Calculated properties

| crystal | space group | theory | EFG Vzz (N) [×10²¹ V/m²] | η of the EFG at N | N NQCC (absolute value) [MHz] | highest N NQR frequency [MHz] | EFG Vzz (S) [×10²¹ V/m²] | η of the EFG at S |
|---|---|---|---|---|---|---|---|---|
| triclinic C10H9NO5S | P-1, triclinic | r2SCAN+rVV10 | -9.85 | 0.17 | 4.87 | 3.86 | 5.81 | 0.19 |